DFT results

Q: What does r2SCAN+DMFT at 300 K with a fixed double counting give for Co3Rh4Pt in P4/mmm (double counting: fixed, bands: r2scan, kelvin: 300)?
A: The share of the density of states projected onto magnetic ions at the poorer gap edge in dynamical mean-field theory (0 if there is no gap or a wide band sets it) is 0.00 %.

Task: estimate the r2SCAN+DMFT at 600 K with a fixed double counting result for V2Pd4Au in C2/m (double counting: fixed, bands: r2scan, kelvin: 600).
Answer: share of the density of states projected onto magnetic ions at the poorer gap edge in dynamical mean-field theory (0 if there is no gap or a wide band sets it) 0.00 %